We ran rev-vdW-DF2//r2SCAN+rVV10 on the reaction SiH2Cl2(g) → SiH2Cl* + Cl* (dissociative adsorption; SiH2Cl goes to the Ge atom and Cl to the Si atom) at two neighbouring rebonded atoms at a step's foot (bare Si and bare Ge) on otherwise H-covered Si(001)-2×1 with rebonded SB steps (4.73 nm² cell) (remark: not checked against measurements) and found that its adsorption energy of the reactant before it reacts (negative values mean binding) is -0.66 eV and its reaction energy relative to the separated reactants is -2.30 eV.
We ran PBEsol on rescaled r2SCAN geometries on a free-standing 0.63 nm thick (100) film of W in Im-3m (4 atomic layers) (remark: this method missed its lab check on elements' work functions) and found that its WF is 4.22 eV.